Calculated properties

When substitutional hydrogen on the carbon site in 4H-carborundum (4H phase, k site of the C sublattice, net charge -1, off-center relaxation of H, N_def = 1 x 10^20 cm^-3, no phonon scattering by free electrons or holes, mean over directions) is calculated with HSE06 (partly with r2SCAN force constants) + T-matrix and Boltzmann transport (remark: the same calculation in r2SCAN missed its lab check on dopants that give free carriers; from a small supercell, whose images affect the defect strongly; rough, as an atom is too loosely held to be harmonic), the lattice thermal conductivity at 300 K (with only the defect's mass change) is 449 W/(m K).

When Rh on Ga's site in β-Ga2O3 [C2/m] (octahedral Ga site, neutral, averaged over directions) is calculated with r2SCAN + T-matrix and Boltzmann transport (remark: this method missed its lab check), the lattice thermal conductivity at 300 K (1e17 defects/cm³) is 18.7 W/(m K), the lattice thermal conductivity at 300 K (1e18 defects/cm³) is 18.7 W/(m K), the lattice thermal conductivity at 300 K (1e19 defects/cm³) is 18.7 W/(m K), the lattice thermal conductivity at 300 K (1e20 defects/cm³) is 18.1 W/(m K) and the lattice thermal conductivity at 300 K (1e21 defects/cm³) is 14.5 W/(m K).

When substitutional bismuth on the indium site in bixbyite diindium trioxide (In site with C2 symmetry, charge state +2, free-carrier scattering neglected, defect concentration 1 × 10²⁰ cm⁻³) is calculated with PBEsol (partly with r2SCAN force constants) + T-matrix and Boltzmann transport (remark: the same calculation in r2SCAN missed its lab check on dopants that give free carriers; the defect's scattering is probably a little low), the lattice thermal conductivity at 300 K (with only the defect's force-constant change) is 12.2 W/(m K).

When Ce on Zn's site in ZnInGaO4 [R3m] (ordered model, charge +2, no free-carrier scattering, averaged over directions) is calculated with HSE06 (partly with r2SCAN force constants) + T-matrix and Boltzmann transport (remark: the same calculation in r2SCAN missed its lab check on dopants that give free carriers; the defect's scattering is probably a little low; the real, disordered material conducts heat much less well), the lattice thermal conductivity at 300 K (1e17 defects/cm³) is 24.6 W/(m K), the lattice thermal conductivity at 300 K (1e18 defects/cm³) is 24.3 W/(m K), the lattice thermal conductivity at 300 K (1e19 defects/cm³) is 22.0 W/(m K), the lattice thermal conductivity at 300 K (1e20 defects/cm³) is 15.1 W/(m K) and the lattice thermal conductivity at 300 K (1e21 defects/cm³) is 6.91 W/(m K).